Calculated properties

Compound & System & Theory & Remark & Result \\
\hline
interstitial F in amorphous Ga-Zn oxide (Ga:Zn = 2:1) & mean over sites & r2SCAN + transition-state theory & a learned potential made the glass; not checked against measurements; a lower hop is often missed; one hop doesn't show how mobile it is; leaves out hops that are too fast for the theory, which lowers the mean & decimal logarithm of the per-second rate for F hopping to another site over the lowest barrier, charge -1, at 100 °C 2.7; decimal logarithm of the per-second rate for F hopping to another site over the lowest barrier, charge -1, at 250 °C 5.5; decimal logarithm of the per-second rate for F hopping to another site over the lowest barrier, charge -1, at 400 °C 7.1 \\
interstitial H in a non-crystalline In-Ga-Zn mixed oxide (In:Ga:Zn = 3:2:1 by moles of metal) & mean over sites & HSE06 (relaxed in HSE06) + transition-state theory with r2SCAN prefactors & a learned potential made the glass; not checked against measurements; in r2SCAN it would probably ionise first at some sites & log10(k/s⁻¹) of the lowest-barrier metal-to-metal H hop at 100 °C, q = -1 2.7 \\
amorphous indium scandium oxide (In:Sc = 5:1 in atomic ratio) with interstitial hydrogen & mean over sites & HISS + transition-state theory with r2SCAN prefactors & a learned potential made the glass; not checked against measurements; only 4 of 12 sites gave a value; in r2SCAN it would probably ionise first at most sites & log₁₀ Γ (Γ in s⁻¹), minimum-barrier hop from metal-bonded H to hydroxyl, charge -1, T = 100 °C -1.4; log₁₀ Γ (Γ in s⁻¹), minimum-barrier hop from metal-bonded H to hydroxyl, charge -1, T = 250 °C 2.8; log₁₀ Γ (Γ in s⁻¹), minimum-barrier hop from metal-bonded H to hydroxyl, charge -1, T = 400 °C 5.1 \\
O vacancy occupied by a single H atom in amorphous In-W-Zn-O (In:W:Zn = 3:1:2) & mean over sites & r2SCAN + transition-state theory & a learned potential made the glass; not checked against measurements & log₁₀ Γ (Γ in s⁻¹), minimum-barrier hop from metal-bonded H to hydroxyl, charge +1, T = 100 °C 0.5; log₁₀ Γ (Γ in s⁻¹), minimum-barrier hop from metal-bonded H to hydroxyl, charge +1, T = 250 °C 4.0; log₁₀ Γ (Γ in s⁻¹), minimum-barrier hop from metal-bonded H to hydroxyl, charge +1, T = 400 °C 6.1 \\